non-crystalline HfO2 layer over a non-crystalline SiO2 underlayer, O atom (bonded to 2 Si at 1.63 to 1.64 Å with an angle of 132°; 6.9 Å from the defect's centre; 6.0 Å into the amorphous SiO2 from the interface) at interstitial H (charge -1; 3.0 Å into the amorphous SiO2 from the interface) in a stack
functional: r²SCAN ΔSCF on HSE06 geometries
remark: atoms' shifts narrowly missed their lab check; one small model of the interface; includes a wider rearrangement of the stack
O 1s CLS vs. the same atom with the defect absent: -0.03 eV

(3-dimethylaminopropyl)dimethylindium adsorbed on hydroxylated β-Ga2O3(010), with 5.8 terminal OH and 5.8 bridging OH per nm², coverage 0.73 per nm², intact
functional: r²SCAN+rVV10
remark: not checked against measurements; partly dissociated, with a bond stretched by over 18%; a bond of the surface opens
Ead (negative values indicate attraction to the surface): -1.63 eV

orthorhombic Ir1 Si1 [Pnma], 0.2 at.% excess Ir
functional: r²SCAN + transition-state theory with r²SCAN vibrations
remark: this method missed its lab check on diffusion in compounds; the perfect crystal would probably distort at 0 K; a lower path may exist; the crystal distorts easily, so it may depend on the cell; may not be converged with the cell's size
activation energy for net-transport (non-tracer) diffusion of whole formula units along the c axis at 300 °C: 2.48 eV
log10 of the mass-transport (not tracer) diffusion coefficient of whole formula units in cm²/s at 100 °C along the c axis: -39.0
log10 of the mass-transport (not tracer) diffusion coefficient of whole formula units in cm²/s at 300 °C along the c axis: -27.3
log10 of the mass-transport (not tracer) diffusion coefficient of whole formula units in cm²/s at 400 °C along the c axis: -24.1
D0 for net transport of whole formula units (not tracer), ∥ c: 3e-06 cm²/s
activation volume of the effective mass-transport diffusion coefficient of complete formula units, non-tracer, ∥ c: 0.78 atomic volumes

amorphous In-Ga-Zn oxide (In:Ga:Zn = 3:2:1), Zn atom (bonded to 5 O at 1.99 to 2.15 Å), defect-free, quenched sample 1
functional: r²SCAN with semicore states
remark: such values missed their lab check; a learned potential made the glass
⁶⁷Zn quadrupole coupling constant (C_Q): 17.9 MHz

SrTiO3 in the amorphous state, reaction Ti-O + H2O → Ti-OH + H-O of one molecule with one Ti-O bond, at one 1.87 Å bond picked as typical, with the attacked Ti bonded to 4 O, and the leaving O to 2 Ti and 2 Sr at angles of 89°, 91° and 136° to the bond
functional: transition-state theory on r²SCAN+rVV10
remark: not checked against measurements; a learned potential made the glass; other bonds change too; the search is unsure in glasses with a metal; includes the molecule's move from another atom, where it may react more easily; rough, as the saddle's unstable mode wasn't resolved; leaves out any barrier to the bond's final parting; a higher saddle may lie on the way; no tunnelling or back reaction
log10 of the rate constant in s⁻¹ from the pre-reaction complex at 400 °C: 10.4
log10 of the rate constant in s⁻¹ from the pre-reaction complex at 900 °C: 11.5

complex of one oxygen vacancy and 2 fluorine atoms near the a-HfO2/a-InGaZnO4 interface, 2.4 Å into the amorphous InGaZnO4 from interface 1
functional: DFT (r2SCAN)
remark: one site in one model; includes a wider rearrangement of the stack; a lower structure may be missing; not checked against measurements
energy gained by binding 2 separate interstitial F atoms from 5.0 Å into a-InGaZnO4 (positive if bound), EF at the top of the a-InGaZnO4 valence band: 1.85 eV
EB (bound if positive) relative to 2 separate interstitial F atoms at 5.0 Å in a-InGaZnO4, for EF = E_midgap(a-InGaZnO4): 1.85 eV
binding energy, positive = bound, referenced to 2 separate F interstitial atoms 5.0 Å into the amorphous InGaZnO4, at EF = EC(a-InGaZnO4): 1.85 eV

zinc blende GaP [F-43m], W atom occupying a Ga lattice site (WGa), charge +1, 2 unpaired electrons
functional: hybrid DFT (HSE06)
remark: from a small supercell, whose images affect the defect strongly
radial distance R of the 4 nearest P atoms from W: 2.36 Å
W–P bond-stretching force constant (4 nearest P neighbours): 11.1 eV/Å²

wurtzite AlN with Mg on 16.7% of the cation sites and Si on 16.7% of the cation sites, (0001) film at 0% biaxial strain, one quasi-random Al32Mg8Si8N48 cell, single domain
functional: r²SCAN+rVV10
remark: not checked against measurements
elastic stiffness coefficient c11 (Voigt notation): 375 GPa
elastic stiffness coefficient c12 (Voigt notation): 133 GPa
elastic stiffness coefficient c13 (Voigt notation): 105 GPa
elastic stiffness coefficient c33 (Voigt notation): 348 GPa
elastic stiffness coefficient c44 (Voigt notation): 114 GPa

GaN (wurtzite), Sc content 41.7% of all cation sites, adjacent basal planes filled in turn by Sc, stress-free, Ga28Sc20N48 cell
functional: r²SCAN+rVV10
effective coordination of Sc atoms: 4.0
mean bond distance of Sc to its bonded neighbours: 2.057 Å
effective coordination of Ga atoms: 4.0
mean bond distance of Ga to its bonded neighbours: 1.979 Å
effective coordination of N atoms: 3.9
mean bond distance of N to its bonded neighbours: 2.008 Å

interstitially O-doped Σ9 (114)[1-10] symmetric tilt GB of bcc W, one O atom per 0.21 nm² of boundary, pulled along its normal at 0 K with the lateral lattice held, 34-site bicrystal 4.5 Å across at its narrowest with boundaries 13 Å apart
functional: DFT (r2SCAN)
remark: a rearranged structure's, as its atoms slid first
mean lateral stress (at the highest normal stress, tension positive): 14.9 GPa
shear stress on the boundary plane (at the highest normal stress): 0.0 GPa

the intermediate in the aqueous cleavage of the Si-O bond of Si(OH)3-OGe(OH)3 (a cluster model of SiGe's oxide) by H3PO4, 3 further explicit waters, etchant at 1 mol/L, associative path; at this point: adduct
functional: B3LYP-D4/C-PCM
Si–O_LG distance (LG: leaving group): 1.682 Å

the reaction CHCCH* → CHCC* + H* on Mo(321)
functional: harmonic transition-state theory on optB88-vdW//rev-vdW-DF2
remark: the same calculation in rev-vdW-DF2 missed its lab check on barriers
log10 k_fwd (s⁻¹) at 200 °C: 7.3
log10 k_fwd (s⁻¹) at 300 °C: 8.4
log10 k_fwd (s⁻¹) at 400 °C: 9.2
log10 kb (s⁻¹ per site, unit coverages) at 300 °C: 2.8